Calculated properties

| compound | space group | case | functional | mean electron effective mass [m_e] |
|---|---|---|---|---|
| Cd4 Se1 Te3 | Pmm2 | -3% equibiaxial strain in (100) | r2SCAN+rVV10 | 0.09 |